Calculated properties

Task: estimate the HSE06 hybrid DFT result for Y2Se2S [No. 47].
Answer: formation energy -2.19 eV atom⁻¹

Q: What does r2SCAN meta-GGA give for KAgCl2F [No. 123]?
A: The formation energy is -1.52 eV atom⁻¹.

Task: estimate the r2SCAN meta-GGA result for NbNiPt [Imm2].
Answer: density 13.31 g/cc, signed distance to the hull of all other phases (positive above) 25 meV atom⁻¹, cohesive energy 6.10 eV atom⁻¹ and DOS at the Fermi level 0.72 per eV per atom

Q: What does BEEF-vdW give for rock-salt LaP [No. 225]?
A: The magnetic moment per atom is 0.00 μB per atom.